Formula	Space group	System	Method	Remark	Result	observed
PtTe	R-3m	-	LDA (VWN)	-	N(E) within ~0.4 eV of EF 0.468 states/eV per atom	-
W2GeSi3(0 1 0) slab	Amm2	9.2-Å-thick slab	r²SCAN	-	workfunction 4.3 eV	-
willemite-II Si3N4	-	neutral N_i, 56-atom host supercell	PBE0+D4	doubtful	computed maximum gap around the Fermi energy 3.065 eV	undoped Si3N4 (amorphous): band gap = 5.0 eV (approximate value)
WTiO4	P2/c	-	MACE-MPA-0 (machine-learned potential)	doubtful: it relaxed to a cell whose proportions differ from the given one's by over 8%	volume per atom 11 Å³ per atom	-
InGaSSe	P6_3mc	-	MACE-MPA-0+D3(BJ) (machine-learned potential)	-	lowest zone-center optical phonon frequency (negative if imaginary) 20.21 1/cm	-
Sn3S2Se4	C2/m	-	r2SCAN+D3(BJ)	-	cell parameter a 6.527 angstrom; lattice parameter b 11.30 angstrom; lattice parameter c 6.166 angstrom; volumetric mass density 5.374 g/cc; mean nearest-neighbor separation 2.633 angstrom; angle between the a and c axes of the conventional cell 90.33 °	-
CoNiGeSi(0 0 1) slab	P2_1/m	17.5-Å-thick slab	PET-OMat-S (machine-learned potential)	-	surface energy σ 1.5 J/m^2	-
moissanite-6H (SiC)	-	Sb_Si (site 2 of 3), 1 out of 24	LDA	doubtful	net spin magnetisation per cell 0.000 μB; maximum site-projected spin moment 0.000 μB	-
LaGa2	-	(10-11) surface slab, ~9 Å thick, outermost Ga replaced by Ag	PBEsol	-	workfunction 3.0 eV	-
Al5GaP3As3	Cm	-	PBEsol	-	total (electronic + ionic) dielectric constant 11	-
HfTiO4	Pmc2_1	-	r²SCAN	-	cell parameter a 3.863 angstrom; lattice parameter b 9.302 angstrom; lattice parameter c 6.147 angstrom	-
CuO(1 0 1) slab	P4_2/mmc	5.1-Å-thick slab	PBEsol	-	N(E) within ~0.2 eV of EF 0.656 states/eV per atom	-